Calculated properties

* Ga2Au2MgSr (space group P-3m1, No. 164): r²SCAN+SOC volume 21.3 Å³/atom
* stannite SnCu2BeS4: PBEsol volume 18.0 Å³/atom
* AgZn2InSe4 (space group I-42m): SCAN0 volume 24.8 Å³/atom
* Mg2HgZn2Se5 (space group I-4m2), at 1.5 GPa: PBEsol volume 24.4 Å³/atom
* GaAl4N2As3 (space group I-4m2): PBEsol volume 16.8 Å³/atom
* Mg2AgGaTe4 (space group I-42m), +3% uniaxial strain along [001]: TM volume 31.7 Å³/atom
* CaSrBa2C4O12 (space group Pm, No. 6): r²SCAN+rVV10 volume 13.7 Å³/atom
* AlLaLi2O4 (space group I-42m, No. 121), under biaxial strain of +1.6% in the (110) plane: MACE-MPA-0 (machine-learned potential) volume 11.8 Å³/atom
* GaAg2BaS4 (space group I-42m, No. 121): PBEsol volume 22.1 Å³/atom
* BiCd6Ba2Sb (space group Amm2, No. 38): PET-OMat-S (machine-learned potential) volume 30.8 Å³/atom
* SnZn2SiN4 (space group I-4, No. 82), under biaxial strain of -2% in the (001) plane: r2SCAN volume 11.5 Å³/atom
* In2Ru (space group Fddd, No. 70): LDA volume 17.4 Å³/atom